DFT results

When $\mathrm{Ta_{i}}$ in α-Al$_{2}$O$_{3}$ in R$\bar{3}$c, rhombohedral (net spin 0 μB at charge +3 and 1 μB at charge +2, in a metastable form at charge +2) is calculated with HISS + one-dimensional multiphonon theory with HSE06 coupling (remark: one charge is never the lowest (negative U); it has rearranged away from the named sites; from an extrapolated curve; other routes probably dominate; such values missed their lab check badly, and real capture can be far faster), the electron capture cross section by direct multiphonon emission at room temperature for the defect in charge state +3 is 1.4e-20 cm².

We ran r2SCAN + one-dimensional multiphonon theory with HSE06 coupling on $\mathrm{Al_{i}}$ in wurtzite AlN (net spin 1 μB at charge 0 and 0 μB at charge -1, in a metastable form at charge -1) (remark: depends on where the coupling is taken; such values missed their lab check badly, and real capture can be far faster) and found that its electron capture cross section by direct multiphonon emission at room temperature for the defect in charge state 0 is 8.4e-20 cm².

We ran HSE06 + one-dimensional multiphonon theory on the ($\mathrm{Vac_{In}}$–$\mathrm{Ga_{Zn}}$) defect complex in InGaZnO$_{4}$ in P2/m, monoclinic (with its cations ordered, on the In site with 6 O neighbours at a mean 2.19 Å, net spin 2 μB at charge 0 and 1 μB at charge -1) (remark: one charge is never the lowest (negative U); the same atoms are lower as another defect; the carrier changes its orbital on the way; from an extrapolated curve; other routes probably dominate; such values missed their lab check badly, and real capture can be far faster) and found that its hole capture cross-section σ$_{p}$ at room temperature via direct multiphonon emission, defect charge q = -1 before capture is 5.5e-16 cm², its hole capture cross-section σ$_{p}$ at 150 K via direct multiphonon emission, defect charge q = -1 before capture is 8.4e-16 cm², its hole capture cross-section σ$_{p}$ at 450 K via direct multiphonon emission, defect charge q = -1 before capture is 4.2e-16 cm², its hole capture coefficient C$_{p}$ at room temperature by direct multiphonon capture, initial charge state -1 is 4.5e-09 cm³/s and its E$_{a}$ of the hole-capture cross-section σ$_{p}$(T) around 300 K (initial charge state q = -1) is -0.02 eV.

When the ($\mathrm{Vac_{O}}$–$\mathrm{Si_{Hf}}$) defect complex in HfZrO$_{4}$ in Pc, monoclinic (on the O site with 2 Hf + 1 Zr neighbours at a mean 2.11 Å, net spin 1 μB at charge +1 and 0 μB at charge 0, in a metastable form at charge +1) is calculated with HISS + one-dimensional multiphonon theory with HSE06 coupling (remark: it has rearranged away from the named sites; one charge is never the lowest (negative U); other routes probably dominate; depends on where the coupling is taken; such values missed their lab check badly, and real capture can be far faster), the electron capture cross section by direct multiphonon emission at room temperature for the defect in charge state +1 is 1.3e-17 cm².